First-principles data

At the PBE+U level, CrAlCsO4 (Imm2) shows a formation energy of -2.52 eV atom⁻¹.

At the HSE06@PBE level, a 2D form of GeBiSbTe4 shows a calculated electronic band gap of 1.21 eV.

At the HSE06@PBE level, LuYSi2O7 (C2) shows a calculated minimum vertical band gap of 6.523 eV.

According to DFT-PBE, Pb2W (P6_222) has a density of states within about 0.2 eV of the Fermi energy of 0.699 states/eV per atom.

According to DFT-r2SCAN, SrGa2Se4 (Cccm) (+2.4% biaxial strain in the (010) plane) has an electron effective mass of 0.41 m_e.

According to DFT-PBE, ordered Ge0.875Si0.125 (Amm2) (+6.75% [001]/[100] shear strain) has an average nearest-neighbor distance of 2.443 Å, a shortest Si–neighbor distance in the first coordination shell of 2.422 Å and a largest Si–ligand distance in the first coordination shell of 2.503 Å.

At the mBJ level, BiTlCs2I6 (Fm-3m) shows a calculated minimum vertical band gap of 1.785 eV.

At the AM05 level, WMoN2 (C2/c) (remark: doubtful: the cells may differ in a second way, such as a distortion that only some of them made, so their differences needn't come from the stated change) shows a density of states within about 0.4 eV of the Fermi energy of 0.453 states/eV per atom.

According to DFT-r2SCAN, W3TaGe2Si6 (C2/m) (remark: doubtful: it includes the strain energy of another functional's geometry) has a formation energy of -0.20 eV atom⁻¹.

At the DFT-PBEsol level, ordered Zr0.5Ti0.5O2 (Cm) shows a volume of 13.2 Å^3/atom.

At the PET-OMAD-S+D3(BJ) (machine-learned potential) level, In2Al3P5 (Imm2) shows a Voigt–Reuss–Hill shear modulus of 36.49 GPa and a Hill Young's modulus EH of 94.99 GPa.

At the WC level, NiPdPtFe (Pmmm) (-3.6% biaxial strain in (010), no Poisson relaxation) shows a density of states within about 0.2 eV of the Fermi energy of 0.892 states/eV per atom, a mean magnitude of the group velocity on the Fermi surface of 3.197 10⁵ m/s, a spin polarisation in the vicinity of the Fermi level of -51.24 % and a maximum spin magnetic moment on a single atom of 3.116 Bohr magnetons.